First-principles data

r2SCAN+U run on Nb2CrMg2O8 in C2/c finished: nearest neighbours (Nb–O) = 1.84 Å, nearest neighbours (Mg–O) = 1.98 Å, nearest neighbours (Cr–O) = 2.01 Å
r²SCAN run on Eu2P3O10 in Cm finished: nearest neighbours (P–O) = 1.49 Å, nearest neighbours (Eu–O) = 2.46 Å